Simulation summary

(2×1)-reconstructed Si(100) carrying one H on every dimer atom, etch step H2O2(g) → H2O (near the surface, with no covalent bond to it) + O (on its neighbour Ge and a further Si), with the surface's Ge-Si parted (the first reaction of H2O2 near the Si-Ge back bond of (*Ge)(*Si)(*SiH)SiH; Ge in place of one of the site's Si neighbours), periodic surface cell, 1.18 nm² in area
functional: HSE06-D3(BJ)//r²SCAN+rVV10 with a ωB97M-V cluster correction
remark: r2SCAN+rVV10 missed its lab check on barriers; another bond may react more easily
Ea from the adsorbed state: 1.35 eV
transition-state energy relative to the separated reactants: 1.09 eV
activation barrier in the reverse direction: 5.34 eV
effective barrier, defined as the largest rise from any state to a later state: 1.35 eV